DFT results

a Si vacancy near the interface of HfO2 on Si(001) (3.0 Å into the Si from interface 2, the lower (001) face of Si against HfO2, at a site bonded to 4 Si) was studied in HISS (remark: one site in one model; a nearby site is lower; a lower state of another sort isn't counted; not converged with the cell's size; the same calculation in HSE06 missed its lab check), where its thermodynamic transition level ε(+2/+1) relative to the Si valence band maximum equals 0.13 eV.
Within rev-vdW-DF2, the band of the rock of CH3 bonded to Al and Rh (the lower in wavenumber of 2 such; one mode per cell) at the reacting site after the step AlMe3 → AlMe2* + Me* on bare Rh(111) (1.0 nm² cell) (remark: not checked against measurements; the product may have lower forms) is found to have an IR band intensity per simulation cell (electric field along the surface normal) of 1.6 km/mol.
Within TASK, an interface-adjacent O vacancy for o-HfO2(100) on a-SiO2 (d = 0.3 Å from interface 2 into the orthorhombic HfO2 layer, nearest neighbours 2 Hf, 1 Si) (remark: one site in one model; a nearby site is lower; a lower state of another sort isn't counted; the same calculation in HSE06 missed its lab check) is found to have an effective correlation energy U for defect charge q = 0 of 2.78 eV.
Ag migration by the vacancy mechanism in RhAl (Pm-3m) (on Rh's site, paired with a vacancy of Rh) was studied in PBEsol on r2SCAN geometries (remark: the same calculation in r2SCAN missed its lab check; an upper bound), where its extrinsic diffusion activation energy (fixed vacancy concentration) equals 3.29 eV.